First-principles data

| compound | system | functional | remark | forward barrier E_a,fwd, referenced to the adsorbed reactant [eV] |
|---|---|---|---|---|
| RuO(acac)* → Ru(acac)* + O* on the Ru(0001) surface | acac: acetylacetonate | optB88-vdW//rev-vdW-DF2 | the same calculation in rev-vdW-DF2 missed its lab check | 0.43 |